Within DFT (LDA), KAgRbIrH6 (F-43m) is found to have a conduction-band effective mass of 0.56 m₀.
Within DFT-r2SCAN, InGa5P4As2 (P3m1) (with the lattice vectors of InAl5P4As2) is found to have a softest optical mode frequency at q = 0 (negative if unstable) of 38.84 1/cm.
TiSnO (P3m1) (on the lattice of HfSnO) was studied in rVV10, where its average distance from each atom to its closest neighbor equals 2.404 Å and its average distance from the Ti site to its 3 nearest neighbors equals 1.998 Å.
ZnY2F8 (C2/m) was studied in DFT-r2SCAN (remark: without LO-TO splitting), where its ω_max(Γ) equals 582 1/cm.